tetragonal CdKClF$_{2}$ (space group P4/mmm, no. 123) | r2SCAN shifted to the HSE06 gap | refractive index at long wavelengths 1.58 | electronic permittivity 2.48 | refractive index at 589 nm 1.59 | birefringence at long wavelengths 0.065 | birefringence at 589 nm 0.071 | Abbe number 50